Calculations on CuSe2 (101) grown on α-W (100) with r²SCAN+rVV10 yield a W_sep of 4.51 J m-2, a minimum distance across the interface d_min of 2.54 Å and a contact potential difference V_CPD of 0.811 eV.
With HSE06 with r²SCAN's spin-orbit shift, we obtain for monolayer BiBrTe stacked on monolayer ZrS3 a calculated band gap of ZrS3 of 2.01 eV and a calculated band gap of BiBrTe of 1.41 eV.